First-principles data

With DFT-r2SCAN, we obtain for cesium potassium cerium fluoride (Cs₃K₂CeF₉) in P-3m1 a splitting of the top two valence bands of 0.00 eV.

With r2SCAN+rVV10, we obtain for rubidium lead tin chloride (Rb₃PbSn₂Cl₉) in P-3m1 a splitting of the top two valence bands of 2.99 eV.

With DFT-r2SCAN, we obtain for Fr2RaNb2O7 in C2/m a splitting of the top two valence bands of 0.00 eV.

Calculations on C₉H₁₄O₅ in P2₁ with r2SCAN+rVV10 yield a splitting of the top two valence bands of 0.00 eV.

With r2SCAN+rVV10, we obtain for C₁₃H₉ClO₂ in P-1 a splitting of the top two valence bands of 0.00 eV.

Calculations on C₉H₁₁ClN₆O₂ in P2₁ with r2SCAN+rVV10 yield a splitting of the top two valence bands of 0.00 eV.

Calculations on cesium potassium silver antimonide (CsKAgSb) in P2₁/m with r2SCAN+rVV10 yield a splitting of the top two valence bands of 0.27 eV.

Calculations on KCa₄(BO₃)₃ in Ama2 with DFT-r2SCAN yield a splitting of the top two valence bands of 0.03 eV.

Calculations on SrCaSn in P21/m with DFT-r2SCAN yield a splitting of the top two valence bands of 0.03 eV.

With r2SCAN+rVV10, we obtain for strontium neodymium copper selenide (SrNdCuSe₃) in Cmcm a splitting of the top two valence bands of 0.00 eV.

Calculations on Ba₉As₄S₁₅ in R3m with r2SCAN+rVV10 yield a splitting of the top two valence bands of 0.00 eV.

With DFT-r2SCAN, we obtain for Y2AgBiO6 in R3 a splitting of the top two valence bands of 0.10 eV.

Calculations on La₂TiPdAs₂O₂ in P-4m2 with DFT-r2SCAN yield a splitting of the top two valence bands of 0.00 eV.

Calculations on strontium cadmium chloride (SrCdCl₄) in I4₁/a with r2SCAN+rVV10 yield a splitting of the top two valence bands of 0.00 eV.

With DFT-r2SCAN, we obtain for silver mercury fluoride (Ag₂HgF₄) in Imma a splitting of the top two valence bands of 0.07 eV.

Calculations on C₉H₂₀Br₄ClN in I-4 with r2SCAN+rVV10 yield a splitting of the top two valence bands of 0.00 eV.